Simulation summary

compound & system & theory & remark & O 1s XPS binding energy shift (initial-state approximation) referenced to the mean of all O sites in the defect-free film [eV] & initial-state chemical shift of the O 1s XPS binding energy from the same atom's defect-free value [eV] \\
\hline
amorphous Ga-Zn-O with Ga:Zn = 2:1 & O atom (bonded to 2 Ga and 2 Zn; 2.74 Å from the defect) at an O vacancy holding one H (charge -1; as H on metal; the missing O was bonded to 3 Ga; nearest metals Ga at 1.7 Å, Ga at 1.8 Å, Ga at 2.2 Å, Zn at 2.9 Å and Ga at 3.1 Å) & r2SCAN & not checked against measurements; a learned potential made the glass; metals trap two of the electrons; without the cell's charged background, about 0.2 eV higher per unit of positive charge; with the core hole its sign may differ & 0.71 & -0.26 \\